Calculated properties

HSE06-D3(BJ)//r2SCAN+rVV10 run on α-cristobalite SiO2(101) with 4.9 single silanols per nm², reaction O-Zr(C5H5)(NMe2)2* + H2O → O-Zr(C5H5)(NMe2)(OH)* + HNMe2 (co-reactant's ligand exchange; following O-H* + ZrCp(NMe2)3 → O-Zr(C5H5)(NMe2)2* + HNMe2; the grafted Zr is bonded to one O of the surface), 1.63 nm² cell (remark: not checked against measurements) finished: binding energy before reaction (negative if bound) = -0.69 eV, net reaction energy including product desorption, from separated reactants to separated products = -0.62 eV, reaction energy from separated reactants to adsorbed products, before desorption = -0.90 eV, energy required to desorb the gaseous product = 0.28 eV
HSE06-D3(BJ)//r2SCAN+rVV10 run on clean Si(001) 2×1, reaction GeH4(g) → GeH3* + H* (dissociative adsorption) at the two atoms of one dimer (bare Si and bare Si), periodic surface cell, 2.36 nm² (remark: not checked against measurements) finished: binding energy before reaction (negative if bound) = -0.54 eV, reaction energy from separated reactants to product = -2.41 eV
HSE06-D3(BJ)//r2SCAN+rVV10 run on Si(001)-(2×1)-H surface, reaction Si3H8(g) + H* → SiH3* + Si2H6(g) (exchange with a surface group; the molecule's Si atom gives one of its own H atoms to the leaving group, and takes the surface's) at a surface Ge atom next to Si, periodic surface cell, 2.36 nm² (remark: not checked against measurements) finished: binding energy before reaction (negative if bound) = -0.63 eV, net reaction energy including product desorption, from separated reactants to separated products = -0.43 eV, reaction energy from separated reactants to adsorbed products, before desorption = -0.92 eV, energy required to desorb the gaseous product = 0.49 eV
HSE06-D3(BJ)//r2SCAN+rVV10 with a CCSD(T) cluster correction run on β-Si3N4(0001) (NH2: 6.0 nm⁻², NH: 6.0 nm⁻²), etch step (*N)2(*NH)Si(OH) + HF(g) → (*N)2SiF(OH)···*NH2 (HF adding across the Si-N back bond (to *NH)), supercell cross-section 1.50 nm² (remark: not checked against measurements) finished: binding energy of the reactant to the surface (negative if bound) = -0.62 eV, product energy relative to the separated reactants = 0.54 eV